- CCl₂F₂ [Fdd2, No. 43], at 2 GPa: r2SCAN+D3(BJ) mean atomic volume 16.6 Å³ per atom